* ordered Pt$_2$AgSe$_{0.5}$S$_{2.5}$ (Cm): DFT (PBEsol) bulk modulus 75 GPa
* LaPt$_2$Zn$_2$ (P4/mmm), neutral Zn self-interstitial, 30-site supercell: DFT (PBEsol) density of states within about 0.4 eV of the Fermi level 0.476 states/eV per atom
* Sr2HgGe (Fm-3m), neutral Ar interstitial, 32-atom cell, from the pure elements: vdW-DF3-opt2 (remark: doubtful: it includes the strain energy of another functional's geometry) formation energy 3.5 eV
* Al$_4$MgO$_7$ (C2/c), neutral Al vacancy defect (site 1 of 2), 48-site supercell: HSE06 hybrid DFT calculated widest gap near the Fermi level 3.302 eV, calculated gap between filled and empty levels 2.146 eV, net spin moment of the cell 3 μB, largest spin moment on one atom 0.808 μB
* Ba4SnP (P4/mmm), (101) surface, 13.7 Å film: HSE06 hybrid DFT density of states within about 0.2 eV of the Fermi level 0.517 states/eV per atom
* Ba2CdTe3 (Pnma), neutral Cd vacancy, 48-atom cell, from the pure elements: MACE-MPA-0 (machine-learned potential) formation energy 1.3 eV
* AsAuSr (P6$_3$/mmc), neutral As vacancy defect, 24-site supercell: r2SCAN meta-GGA calculated gap between filled and empty levels 0.000 eV
* Ag$_4$AlAu (Cmmm), (100) surface, 7.8 Å slab: DFT (PBEsol) density of states within about 0.2 eV of the Fermi level 0.364 states/eV per atom